First-principles data

Q: What does SevenNet-l3i5+D3(BJ) (machine-learned potential) give for a neutral Li-on-Ca antisite in LiCa2NSe [P4/mmm] (40-atom cell, from the pure elements)?
A: The defect formation energy is 1.15 eV.

Q: What does r²SCAN give for a neutral vacancy on the Mo sublattice (V_Mo) in orthorhombic Ti₃MoSi₄ [Cmc2₁] (32-atom supercell, referenced to the pure elements)?
A: The defect formation energy is 1.73 eV.

Task: estimate the optB88-vdW result for a neutral vacancy on the Hg sublattice (V_Hg) in tetragonal Ag₂HgGeTe₄ [I4̄] (32-atom supercell, referenced to the pure elements) (remark: doubtful: it includes the strain energy of another functional's geometry).
Answer: defect formation energy 0.67 eV

Task: estimate the r²SCAN result for a neutral Ga antisite on the Cu site (Ga_Cu) in tetragonal CuGa₂Te₄ [P4̄2m] (28-atom supercell, referenced to the pure elements).
Answer: defect formation energy -1.07 eV

Q: What does r²SCAN give for a neutral vacancy on the Ti sublattice (V_Ti) in orthorhombic Ti₂TaNbC₄ [Pmmm] (32-atom supercell, referenced to the pure elements)?
A: The defect formation energy is 6.54 eV.

Q: What does r²SCAN give for a neutral vacancy on the Cr sublattice (V_Cr) (site 2 of 2) in rhombohedral CaCr₂HfO₆ [R3] (40-atom supercell, referenced to the pure elements) (remark: doubtful)?
A: The defect formation energy is 5.77 eV.

Q: What does DFT-LDA give for a neutral Se antisite on the Hg site (Se_Hg) in monoclinic Tl₂HgSe₂ [P2₁/c] (30-atom supercell, referenced to the pure elements) (remark: doubtful: it includes the strain energy of another functional's geometry)?
A: The defect formation energy is 1.22 eV.

Task: estimate the PET-OMat-S (machine-learned potential) result for a neutral vacancy on the Sc sublattice (V_Sc) (4-fold site) in orthorhombic Sc₂InN [Cmcm] (32-atom supercell, referenced to the pure elements).
Answer: defect formation energy 3.17 eV

Task: estimate the r²SCAN result for a neutral vacancy on the Al sublattice (V_Al) in monoclinic NiCu₂Al [Cm] (36-atom supercell, referenced to the pure elements).
Answer: defect formation energy 1.18 eV

Task: estimate the GGA-PBEsol result for a neutral vacancy on the Ta sublattice (V_Ta) in tetragonal Ta₂WRu₉ [P4/mmm] (48-atom supercell, referenced to the pure elements).
Answer: defect formation energy 4.77 eV

Q: What does r2SCAN+D3(BJ) give for a neutral vacancy on the O sublattice (V_O) in hexagonal La₃YO₆ [P6̄m2] (30-atom supercell, referenced to the pure elements) (remark: doubtful: it includes the strain energy of another functional's geometry)?
A: The defect formation energy is 6.22 eV.

Q: What does MACE-MPA-0 (machine-learned potential) give for a neutral vacancy on the Zn sublattice (V_Zn) (site 3 of 7) in rhombohedral Zn₇S₄Te₃ [R3m] (42-atom supercell, referenced to the pure elements)?
A: The defect formation energy is 2.94 eV.